At the SevenNet-l3i5 (machine-learned potential) level, Te substituting for Sb in Ga4P3Sb (space group P1) (1 in 4) shows an energy of substitution of -0.50 eV.
At the PET-OMAD-S (machine-learned potential) level, an aluminum substitutional on tungsten in W$_2$B (space group I4/mcm) (1 in 16) shows an energy of substitution of 0.56 eV.
At the hybrid DFT (HSE06) level, a nickel substitutional on zinc in ZnZr$_4$N$_3$ (space group P6$_3$/mmc) (1 in 6) shows an energy of substitution of 0.96 eV.
At the DFT (PBEsol) level, a tungsten substitutional on zirconium in ZrLaTe$_3$ (space group C2/m) (1 in 6) shows an energy of substitution of 2.84 eV.
According to rVV10, a calcium substitutional on indium in Bi2Te3-type In$_2$Te$_3$ (1 in 14) has an energy of substitution of -1.88 eV.
At the DFT (LDA) level, an antimony substitutional on tin in SnAuLaCa (space group F-43m) (1 in 8) (remark: doubtful: it includes the strain energy of another functional's geometry) shows an energy of substitution of -0.69 eV.
According to DFT (PBEsol), a germanium substitutional on tin (site 3 of 6) in Sn$_2$CuAu (space group P1) (1 in 12) has an energy of substitution of 0.44 eV.
According to hybrid DFT (HSE06), a zirconium substitutional on lanthanum in Pd$_5$LaCaP$_2$ (space group P4/mmm) (1 in 4) has an energy of substitution of 1.84 eV.
According to DFT (PBEsol), an indium substitutional on palladium in Sn$_3$Ag$_5$Au$_3$Pd (space group P3m1) (1 in 4) (remark: doubtful) has an energy of substitution of 0.13 eV.
At the MACE-MPA-0 (machine-learned potential) level, a carbon substitutional on nitrogen in InZr$_3$N (space group Cmcm) (1 in 6) shows an energy of substitution of 1.64 eV.
According to optB88-vdW, In substituting for Ge (site 3 of 3) in Sr2Pt3ZnGe4 (space group C222) (1 in 12) (remark: doubtful: it includes the strain energy of another functional's geometry) has an energy of substitution of 0.06 eV.
At the DFT (PBEsol) level, a platinum substitutional on silicon in SiC$_2$N$_4$ (space group Pn-3m) (1 in 8) (remark: doubtful: the cell isn't fully relaxed) shows an energy of substitution of 9.12 eV.